Calculated properties

Compound & Space group & System & Functional & Remark & Result \\
\hline
Ir2P & Fm-3m & r2SCAN structure & r²SCAN & the lattice has imaginary phonons at 295 K in one or more functionals & ρλ at constant λ 9.19 ×10⁻¹⁶ Ω m² \\
Y-doped, O-deficient tetragonal ZrO2 (P42/nmc) with Y on 12.5% of cation sites and compensating vacancies on 3.12% of O sites & - & relaxed lattice parameters and positions (zero stress), one Zr28Y4O62 SQS, no configurational averaging & r2SCAN+rVV10 & this method missed its lab check; a more distorted form of the stress-free polar phase is lower & energy relative to the polar o-phase (Pca2_1) -53.7 meV per formula unit \\
Ti-substituted Pca2₁ Hf0.5Zr0.5O2, 6.25% of cation sites & - & (001)-oriented film at +1% epitaxial strain, biaxial, one Hf15Zr15Ti2O64 special quasirandom structure, uniform switching in which polar layers become spacers and vice versa & GGA-PBEsol & not checked against measurements & energy barrier to polarisation reversal, ΔEb 27.6 meV per formula unit; total energy change on polarization reversal with the dopant configuration frozen -0.2 meV per formula unit; half the switched polarization along c 49.1 μC/cm2 \\
two-atom system of uncharged Br and Cd in free space & - & unrestricted formalism, lowest electronic state obtained & scalar-relativistic Hartree-Fock & unlike r2SCAN's & excess of α over β electrons at an interatomic distance of 0.4 Å 3; excess of α over β electrons at an interatomic distance of 0.45 Å 3 \\